crystal & space group & system & theory & remark & result \\
\hline
PbCa₃F₈ & Pm3̄m, No. 221 & (001) biaxial strain, ε = +0.8% & DFT (PBEsol) & without LO-TO splitting & top optical phonon 385 cm⁻¹ \\
BiInO₄ & Cmmm, No. 65 & (001) biaxial strain, ε = -0.75% & DFT (r2SCAN) & doubtful & lowest optical phonon at the zone centre (negative if imaginary) 58.20 cm⁻¹ \\